First-principles data

* CsKAgF5 (Pmmm): r²SCAN mean distance from K to its 10 nearest neighbours 2.948 Å
* CsKGaCl5 (Imm2): r²SCAN mean distance from K to its 10 nearest neighbours 3.572 Å